reaction Rh(hfac)(CO)2* → Rh(CO)2* + hfac* on Rh(111) precovered with 2.5 I per nm², 1.57 nm² cell, hfac: hexafluoroacetylacetonate / rev-vdW-DF2 (remark: the barrier may be too high, as the path starts above the reactants' lowest state) / rhodium-oxygen distance in the activated complex (bond being broken) 2.87 Å / ν‡ (magnitude of the imaginary frequency, fixed slab) 65 cm^-1 / net Bader charge of the adsorbate at the transition state -1.24 e / zero-point vibrational energy correction to the forward reaction barrier -0.03 eV